DFT results

on Ru(10-11), the step Ru(cyclo-CCHCHCHCH)(C2H5)(CO)2(a) → Ru(C2H5)(CO)2(a) + cyclo-CCHCHCHCH(a)
functional: RPBE//rev-vdW-DF2
remark: a ligand is bound by another atom than usual; an adsorbate's ring lies on the surface, and has nearly left its metal
energy barrier for the surface reaction from the adsorbed initial state: 0.63 eV